DFT results

We ran rev-vdW-DF2 on CH3C(C)CH adsorbed on Mo(110) and found that its shortest bond from adsorbate C to surface Mo is 2.04 Å, its longest C-C bond length within the adsorbate is 1.51 Å and its longest C-H bond length within the adsorbate is 1.11 Å. When CpH adsorbed on Mo/N-terminated β-Mo2N(001) is calculated with rev-vdW-DF2, the shortest bond from adsorbate C to surface Mo is 2.22 Å, the shortest bond from adsorbate H to surface Mo is 2.11 Å, the C-H bond length within the adsorbate is 1.14 Å and the longest C-C bond length within the adsorbate is 1.53 Å. When CH2CH adsorbed on the Si-terminated Mo5Si3(110) surface is calculated with rev-vdW-DF2, the shortest bond from adsorbate C to surface Mo is 2.11 Å, the longest C-H bond length within the adsorbate is 1.10 Å and the C-C bond length within the adsorbate is 1.40 Å.